Simulation summary

We ran B3LYP-D4/C-PCM with 12 explicit outer waters on aqueous [Co(NO3)2(H2O)3] (octahedral, quartet, ligand bound by 3 O; ligand, in any protonation state: nitrate) and found that its average Co–O(ligand) bond length is 2.186 Å, its average Co–OH₂ bond length is 2.084 Å, its number of solute–H···OH₂ hydrogen bonds to the outer waters is 6 and its number of H-bonds accepted from outer-shell waters is 6. When [Co(H3SiO4)2(H2O)4](aq) (octahedral, quartet, ligand bound by 2 O, protonated at O ×6; ligand, in any protonation state: silicate) is calculated with B3LYP-D4/C-PCM with 12 explicit outer waters, the average Co–O(ligand) bond length is 2.081 Å, the average Co–OH₂ bond length is 2.187 Å, the number of solute–H···OH₂ hydrogen bonds to the outer waters is 10 and the number of H-bonds accepted from outer-shell waters is 7.